First-principles data

r²SCAN+D3(BJ)-ATM run on KO3Cl phase II finished: orientationally averaged electronic relative permittivity εr,∞ = 2.413, direction-averaged n(0) = 1.554, Δn (ne − no) = -0.120 [measured: KO3Cl (P21/m): size of the birefringence = 0.115 (at 589 nm); KO3Cl (monoclinic, P21/m): refractive index = 1.409 (at 589 nm, lower of two listed indices)]
HSE06@PBE run on InP, (110)-oriented film, thickness ~13 Å, Sb replacing the outermost P atoms finished: ionisation energy = 4.59 eV
GGA-PBEsol run on hexagonal Pb3Mg(11-20) surface (space group P-6m2), 3.5 Å thick finished: work function = 3.97 eV
RPBE run on tetragonal ordered Hf0.5Ti0.5N(110) surface (space group P4/mmm), 6.6 Å thick finished: density of states N(E) averaged over approximately EF ± 0.2 eV = 0.417 states/eV per atom
r²SCAN+rVV10 run on trigonal SnGe2 (space group P3m1), neutral Ge antisite on the Sn site (Ge_Sn) (site 2 of 2), 24-site supercell, μ_Sn at the Sn-rich limit (remark: doubtful: it includes the strain energy of another functional's geometry) finished: E_form = -0.04 eV
GGA-PBE run on trigonal ordered W0.5Mo0.5N(11-20) surface (space group P3m1), 8.8 Å thick finished: specific surface energy = 1.19 J/m^2
r²SCAN run on Cd2PCl (space group P3m1), (11-20) surface, 8.6 Å film finished: ionisation energy = 5.49 eV
r²SCAN run on Bi2SeSI2 (space group Pmc21) finished: cell volume per atom = 34.1 Å3/atom